hafnium zirconate (HfZrO4) (space group Pc), Hf-site Ta paired with Hf-site Al, polar orthorhombic phase, Hf and Zr in alternate (001) planes, charge +1, spin 1/2, about C1 symmetry, nucleus: Ta with 7 O at 1.92 to 2.28 Å, part of the defect, 4.18 Å from the atom with the most spin
functional: PBEsol on HSE06 geometries
remark: transition-metal guests' couplings missed their lab check; the PAW potential made test molecules' isotropic parts too large; the isotropic part lacks core polarization
isotropic ¹⁸¹Ta hyperfine coupling a: 0.01 MHz